Computed values

tetragonal Ta2LaNaO7 (101) (P4_122)
functional: DFT-r2SCAN
E_surf: 1.46 J m-2

Ta5CN4 (Amm2), (053) surface
functional: DFT-r2SCAN
E_surf: 3.10 J m-2

Ba2Pa2O7 (Fd-3m), (100) surface
functional: DFT-r2SCAN
remark: may be polar
E_surf: 1.49 J m-2

NiAs-type MoN (P63/mmc), (10-10) surface
functional: DFT-r2SCAN
E_surf: 2.01 J m-2